DFT results

Compound & Space group & Case & Theory & Remark & Result & experiment \\
\hline
trigonal Mo$_2$SSe$_3$ & P3m1, trigonal & P on the S site (site 2 of 2), 1 in every 6 substituted & PBE+D3(BJ) & - & lattice constant a 3.251 Å; c-axis lattice parameter 24.89 Å; mean distance between the dopant and its 3 nearest neighbours 2.415 Å; lattice volume change on a per-atom basis -0.524 % & - \\
monoclinic Sb$_4$SeS$_2$Te$_3$ & Cm, monoclinic & - & DFT (LDA) & - & density of states N(E) averaged over approximately E$_F$ ± 0.4 eV 0.312 states/eV per atom & - \\
hexagonal MoSeTe & P6$_3$mc, hexagonal & free-standing 2D crystal, 2 layers thick & DFT (LDA) & - & calculated minimum direct energy gap 0.771 eV & - \\
monoclinic PtZrS$_2$Se$_2$ & Pm, monoclinic & free-standing 2D crystal, 2 layers thick & r²SCAN+rVV10 & doubtful & conduction band minimum below the vacuum level 5.53 eV & - \\
orthorhombic MoWSSe$_3$ & Pmn2$_1$, orthorhombic & free-standing 2D crystal, 2 layers thick & DFT (LDA) & doubtful & ionization potential (IP) 5.02 eV & - \\
tetragonal SnSi$_3$ & I$\bar{4}$2d, tetragonal & - & DFT-PBEsol & doubtful: it includes the strain energy of another functional's geometry & formation energy per atom 0.25 eV atom⁻¹ & - \\
trigonal GaInAs$_2$ & P3m1, trigonal & N on the As site (next to 3 Ga and 1 In), 1 in every 18 substituted & DFT-PBE & - & lattice constant a 4.163 Å; c-axis lattice parameter 6.886 Å; mean distance between the dopant and its 4 nearest neighbours 2.169 Å; lattice volume change on a per-atom basis -3.308 % & - \\
Ag11CuSn4 & Pmm2 & Ge substituting for Sn (site 1 of 4), 12.5% Ge & DFT-PBE & - & density of states N(E) averaged over approximately E$_F$ ± 0.4 eV 0.294 states/eV per atom & - \\
cubic AlAgRhRu & F$\bar{4}$3m, cubic & (110) surface plane, 4.4 Å thick layer & DFT-PBE & - & density of states N(E) averaged over approximately E$_F$ ± 0.2 eV 1.808 states/eV per atom & - \\
monoclinic ScInCu$_2$O$_4$ & P2/m, monoclinic & Si on the In site, 1 in every 4 substituted & DFT-PBE & - & calculated maximum bandgap in the neighbourhood of the Fermi energy 1.223 eV; calculated HOMO-LUMO energy gap ΔE$_{HL}$ 0.000 eV & - \\
Sc$_2$Sb$_2$S$_3$Te$_3$ & - & free-standing 2D crystal & DFT-r2SCAN & doubtful & ionization potential (IP) 5.77 eV & - \\
rock-salt scandium nitride & Fm$\bar{3}$m, cubic & (001) surface plane, 6.7 Å thick layer & DFT-PBEsol & - & γ$_{surf}$ 1.36 J/m2 & - \\
tetragonal FeLiP & P4/nmm, tetragonal & (100) surface plane, 3.6 Å thick layer & DFT-PBEsol & doubtful & nearest-neighbor distance averaged over all atoms 2.275 Å; slab thickness between the outermost nuclei 1.956 Å; smallest interatomic separation 2.136 Å & - \\
cubic AlN (aluminum nitride) & Fm$\bar{3}$m, cubic & Pb on the Al site, 1 in every 27 substituted & DFT (LDA) & doubtful: it includes the strain energy of another functional's geometry & energy of substitution 9.97 eV & - \\
tetragonal SnCuAgNi$_4$Sb & I$\bar{4}$m2, tetragonal & - & PET-OMat-S (machine-learned potential) & - & formation energy per atom -0.07 eV atom⁻¹ & - \\
orthorhombic Pd$_2$SiGe & Pmc2$_1$, orthorhombic & (010) surface plane, 6.2 Å thick layer & DFT-r2SCAN & doubtful & density of states N(E) averaged over approximately E$_F$ ± 0.2 eV 0.320 states/eV per atom & - \\
monoclinic La$_2$SrP$_2$Cl$_2$ & Cc, monoclinic & - & PW91 & - & calculated maximum bandgap in the neighbourhood of the Fermi energy 1.070 eV; calculated HOMO-LUMO energy gap ΔE$_{HL}$ 1.070 eV & - \\
cubic CuIrBeLi & F$\bar{4}$3m, cubic & Ag on the Cu site, 1 in every 8 substituted & DFT-r2SCAN & - & energy of substitution 0.50 eV & - \\
cubic SnS$_2$ (tin disulfide) & Pa$\bar{3}$, cubic & (110) surface plane, 4.5 Å thick layer & DFT-HSE06 & - & ionization potential (IP) 6.61 eV & SnS2 (P-3m1): ionisation energy = 6.54 eV \\
orthorhombic InSc$_3$N$_4$ & Pmmm, orthorhombic & neutral N-site vacancy (site 3 of 3), 32-atom supercell, elemental reference states & DFT-PBE & - & defect formation energy 2.14 eV & - \\
NiAs-type nickel(II) telluride & - & (10$\bar{1}$0) surface plane, 10.3 Å thick layer & DFT (LDA) & - & work function φ 4.80 eV & - \\
hcp rhenium & - & - & DFT-PBEsol & doubtful & average Fermi velocity 5.164 10⁵ m/s & - \\
tetragonal Li$_4$OI$_2$ & I4/mmm, tetragonal & free-standing 2D crystal, number of layers: 1 & HSE06@PBE & - & conduction band minimum below the vacuum level 1.22 eV & - \\
monoclinic MoW$_2$GeSi$_5$ & Cm, monoclinic & - & PET-MAD-S 1.6 (machine-learned potential) & - & bulk modulus B 192 GPa & - \\
orthorhombic TaAgS$_3$ & Pnma, orthorhombic & Ca on the Ag site, dopant: Ca, 25% & DFT-PBEsol & - & lattice constant a 9.914 Å; unit cell dimension b 3.471 Å; c-axis lattice parameter 13.17 Å; mean distance between the dopant and its 4 nearest neighbours 2.734 Å; lattice volume change on a per-atom basis 4.948 % & - \\
monoclinic PbSnSTe & Cm, monoclinic & (010) surface plane, 6.6 Å thick layer & WC & - & conduction band minimum below the vacuum level 4.06 eV & - \\
InGaAlBSb4 & Cm & (010) surface, 6.4 Å film & DFT-r2SCAN & doubtful: it includes the strain energy of another functional's geometry & γ$_{surf}$ 0.43 J/m2 & - \\
V2MnCoSb2 & R3m & - & PET-OMat-S (machine-learned potential) & - & G$_{Hill}$ 60.48 GPa; E$_{VRH}$ 155.2 GPa; second-order elastic constant C$_{11}$ 195.8 GPa; second-order elastic constant C$_{12}$ 76.73 GPa; second-order elastic constant C$_{13}$ 84.66 GPa; second-order elastic constant C$_{33}$ 187.4 GPa & - \\
Bi$_3$SbTe$_6$ & - & Pb on the Bi site (site 1 of 3) in a sheet, 1 in every 6 substituted & PET-OMat-S (machine-learned potential) & - & energy of substitution -0.01 eV & - \\
beta-silver telluride & P2$_1$/c, monoclinic & (001) surface plane, 3.8 Å thick layer & optB88-vdW & doubtful: it includes the strain energy of another functional's geometry & γ$_{surf}$ 0.66 J/m2 & - \\
monoclinic Ga$_5$PAs$_4$ & Cm, monoclinic & neutral As-on-Ga antisite (site 4 of 5), 30-atom supercell, elemental reference states & DFT-PBE & doubtful & defect formation energy 2.01 eV & - \\
FeTeSe & Pmn21 & (100) surface, 5.6 Å film & MS2 & doubtful & work function φ 5.09 eV & - \\